Computed values

## TaNbOs8 [C2]
r2SCAN meta-GGA results
total magnetic moment per atom: 0.00 Bohr magnetons per atom

## Sn$_{2}$WTi [P-3m1, #164]
r2SCAN meta-GGA results
total magnetic moment per atom: 0.05 Bohr magnetons per atom

## Hf3B [Pmc21]
r2SCAN meta-GGA results
total magnetic moment per atom: 0.00 Bohr magnetons per atom

## ScLa$_{2}$N$_{3}$ [Pnma, #62]
r2SCAN meta-GGA results
total magnetic moment per atom: 0.00 Bohr magnetons per atom

## IrBa$_{3}$O$_{5}$ [P4bm, #100]
r2SCAN meta-GGA results
remark: the magnetic order is undecided
total magnetic moment per atom: 0.00 Bohr magnetons per atom

## Sc3GaN4 [R3m]
r2SCAN meta-GGA results
total magnetic moment per atom: 0.00 Bohr magnetons per atom

## TcSr$_{2}$NaO$_{6}$ [P2$_{1}$/c, #14]
r2SCAN meta-GGA results
total magnetic moment per atom: 0.00 Bohr magnetons per atom

## Nb$_{2}$TaZr$_{6}$C$_{2}$N$_{7}$ [R-3m, #166]
r2SCAN meta-GGA results
total magnetic moment per atom: 0.00 Bohr magnetons per atom

## CoBi$_{2}$Te$_{5}$ [C2, #5]
r2SCAN+rVV10 results
total magnetic moment per atom: 0.00 Bohr magnetons per atom

## Al$_{3}$AgO$_{5}$ [C2/m, #12]
r2SCAN meta-GGA results
total magnetic moment per atom: 0.00 Bohr magnetons per atom

## InMoMn$_{2}$ [Fm-3m, #225]
DFT (PBEsol) results
total magnetic moment per atom: 0.25 Bohr magnetons per atom

## ZnFeInO4 [P-6m2]
r2SCAN+U results
total magnetic moment per atom: 0.00 Bohr magnetons per atom

## Tc$_{2}$LaKO$_{6}$ [Pmn2$_{1}$, #31]
HSE06 hybrid DFT results
total magnetic moment per atom: 0.00 Bohr magnetons per atom

## Mn2Au2O5 [P-1]
r2SCAN+U results
total magnetic moment per atom: 0.00 Bohr magnetons per atom

## ZnY$_{2}$GeO$_{6}$ [Pna2$_{1}$, #33]
r2SCAN meta-GGA results
total magnetic moment per atom: 0.00 Bohr magnetons per atom

## AlSi$_{3}$N$_{5}$ [P2$_{1}$/c, #14]
r2SCAN meta-GGA results
total magnetic moment per atom: 0.00 Bohr magnetons per atom